PBEsol ΔSCF on r2SCAN+rVV10 geometries predicts that a Si atom (bonded to 3 O and C, and to O of the surface) of intact adsorbed Si(nPr)(OMe)3 on hydroxylated anatase TiO2(001) at a terminal OH coverage of 4.7 nm⁻² (coverage 0.78 per nm²) (remark: its lab check passed, but had no case like this; the real surface's full reconstruction is left out) has an E_B(Si 2p3/2) (adsorbate-free surface E_vac = 0, calibrated to one experimental line) of 107.19 eV. r2SCAN ΔSCF on r2SCAN+rVV10 geometries predicts that a surface Si atom (bonded to 3 Si, and to V of the adsorbate; level with the adsorbate-free surface's top heavy atom) beside the adsorbed product of the step Si-H* + VO(OiPr)3 → Si-VO(OiPr)2* + iPrOH on Si(100)-(2×1) with two H atoms per dimer, one at each end (coverage 0.85 per nm²) (remark: its lab check passed, but had no case like this; the product may have lower forms) has an E_B(Si 2p3/2) (adsorbate-free surface E_vac = 0, calibrated to one experimental line) of 103.69 eV, a Si 2p3/2 BE shift from the substrate signal of -0.16 eV, a ΔBE_initial(Si 2p3/2) vs. substrate peak of -0.18 eV and a final-state contribution to the Si 2p3/2 core-level shift relative to the substrate peak of 0.02 eV.